First-principles data

Formula & Case & Theory & Remark & Result \\
\hline
reaction Ta(NH2)Cp2* + H* → Ta(NH2)(Cp)* + CpH* on N-terminated ε-TaN(10-11) & - & r²SCAN+rVV10//rev-vdW-DF2 & this method puts whole depositions too far uphill & reaction energy (each species adsorbed separately) -0.49 eV \\
surface reaction Al(dmap)(CH$_{3}$)* -> Al(CH$_{3}$)* + dmap* over the Al-terminated (100) surface of NiAl & dmap: 1-dimethylamino-2-propoxide & r²SCAN+rVV10//rev-vdW-DF2 & this method puts whole depositions too far uphill & reaction energy (each species adsorbed separately) -0.56 eV \\
dissociation of adsorbed SiH$_{3}$CH$_{3}$ into adsorbed CH$_{3}$ and SiH$_{3}$ on the Si-terminated NbSi$_{2}$(10$\bar{1}$2) surface precovered with 13.7 silicon atoms per nm² & 1.53 nm² of surface per periodic cell & optB88-vdW//rev-vdW-DF2 & not checked against measurements; the surface itself rearranges; the layer rearranges into a higher form than its reference, and a lower one may exist; the layer has a lower arrangement that the search missed & reaction energy (each species adsorbed separately) -0.98 eV \\
bare anatase TiO2(101) & reaction AlMe2* → AlMe* + Me* (further dissociation; following AlMe3 → AlMe2* + Me*; the grafted Al is bonded to two O of the surface), 1.16 nm² cell & ωB97M-V//r²SCAN+rVV10 & not checked against measurements & reaction energy 0.46 eV; reaction energy (to the product, at the best site found) 0.08 eV \\